Computed values

Calculations on Y<sub>Ge</sub> in tetragonal germania (charge 0, spin 1/2, about Cs symmetry, nucleus: Ge with 6 O at 1.87 to 1.92 Å, 3.22 Å from the atom with the most spin) with HSE06 yield a C<sub>Q</sub>(⁷³Ge) of 19.2 MHz, an EFG asymmetry parameter η of 0.87, a N↑ − N↓ in the atom's Voronoi cell of -0.001 electrons and a net p-electron spin within the atom's projector augmented-wave sphere of -0.001 electrons.